Computed values

| formula | symmetry | case | method | remark | result | experiment |
|---|---|---|---|---|---|---|
| K<sub>4</sub>P<sub>2</sub>Zn (11-20) surface | R-3m | 8.5 Å thick | DFT (LDA) | - | electron affinity χ 2.81 eV | - |
| InSn<sub>3</sub> | I4/mmm | - | DFT-PBEsol | - | electronic density of states near the Fermi level (within about 0.4 eV) 0.467 states/eV per atom; highest Γ-point phonon frequency of the simulation cell 113.8 1/cm | - |
| KSScTe (11-20) surface | R3m | 6.1 Å thick | DFT-PBEsol | doubtful: it includes the strain energy of another functional's geometry | E<sub>surf</sub> 0.54 J m-2 | - |
| NNbTa | P3m1 | - | DFT-PBE | - | electronic density of states near the Fermi level (within about 0.2 eV) 0.381 states/eV per atom; mean carrier speed at the Fermi energy 6.365 10⁵ m/s | - |
| MoS<sub>8</sub>W<sub>3</sub> | Pmm2 | neutral tungsten monovacancy (site 2 of 3), 24 atoms per supercell | PBE+D3(BJ) | - | mean outward displacement of first-shell atoms from the defect site 0.000 Å; maximum atomic displacement in the host lattice 0.080 Å | - |
| NiPt | R-3m | (11-20) surface, 8.0 Å film | DFT-PBE | doubtful: it includes the strain energy of another functional's geometry | E<sub>surf</sub> 2.03 J m-2 | - |
| CrTe<sub>3</sub>V | R-3 | - | PET-OMat-S (machine-learned potential) | - | ΔE<sub>f</sub> -0.26 eV atom⁻¹ | - |
| Al<sub>5</sub>As<sub>2</sub>P<sub>3</sub> | R3m | - | DFT-PBEsol | - | compression modulus 81 GPa | - |
| rutile GeO<sub>2</sub> | - | neutral germanium monovacancy, oxygen-rich, 24 atoms/cell | PW91 | doubtful: it includes the strain energy of another functional's geometry | formation energy 6.29 eV | - |
| MnWO4 | P2/c | (001) surface, 5.0 Å film | PBE+U | doubtful: it includes the strain energy of another functional's geometry | E<sub>surf</sub> 0.76 J m-2 | - |
| NbO<sub>7</sub>Y<sub>3</sub> | Cmcm | - | SevenNet-0 (machine-learned potential) | - | G<sub>Hill</sub> 69.71 GPa; Young's modulus E in the Hill approximation 178.1 GPa; highest Γ-point phonon frequency of the simulation cell 846.8 1/cm | NbO7Y3 (Fm-3m): Young's modulus = 236 GPa |
| Ga<sub>5</sub>InSe<sub>6</sub> | Cm | two-dimensional structure, 1L | HSE06@PBE | - | computed band gap 2.72 eV | - |